Formula & Symmetry & Case & Method & Result \\
\hline
monoclinic CeCl4Cs2F2 & C2/m & - & r²SCAN+rVV10 & heat of formation -2.84 eV atom⁻¹ \\
TlCoMn3O8 & R-3m & - & r²SCAN+rVV10 & heat of formation -1.78 eV atom⁻¹ \\
trigonal Bi2EuLi3 & P-3m1 & - & HSE06 & computed energy gap 0.00 eV \\
triclinic BiCdNa3O5 & P-1 & - & r2SCAN & computed direct band gap 1.53 eV \\
trigonal As3Au2Li7 & P-3m1 & no spin & r2SCAN & average volume per atom 15.9 Å3/atom \\
Tl3V2Br9 & P63/mmc & - & r²SCAN+U+rVV10 & net magnetic moment μ 0.00 μB/atom \\
rhombohedral BaCo4O8 & R-3 & - & r²SCAN+U & average volume per atom 12.0 Å3/atom \\
rhombohedral NaAsF6 & R-3 & - & r²SCANh & computed direct band gap 8.10 eV; calculated density 3.25 g cm⁻³ \\
triclinic BaBeSi2Te6 & P1 & - & HSE06 & computed energy gap 2.04 eV \\
TlTaS3 & Cmc21 & - & r2SCAN & calculated density 5.77 g cm⁻³; cohesive energy 4.70 eV atom⁻¹ \\
Pb2AlCl7 & Pmn21 & - & r²SCAN+rVV10 & wavenumber of the strongest IR band 496 cm^-1; maximum IR mode intensity 339 km/mol per formula unit; total IR intensity per unit volume 8.55 km/mol per Å³; strongest IR peak intensity normalized to the sum of all IR intensities 14 %; ω_max(Γ) without LO-TO splitting 512 cm^-1 \\
Mg5(OH)10·18H2O & P1 & - & r²SCAN+rVV10 & heat of formation -1.31 eV atom⁻¹ \\
CoFeO2 & C2/m & - & PBE+U & computed direct band gap 1.83 eV \\
orthorhombic C2UV & Pnma & - & r²SCAN+rVV10 & net magnetic moment μ 0.00 μB/atom \\
WTe2O7 & Pmn21 & - & HSE06 & computed energy gap 4.31 eV \\
monoclinic AlInSe3 & Cc & - & r2SCAN & net magnetic moment μ 0.00 μB/atom \\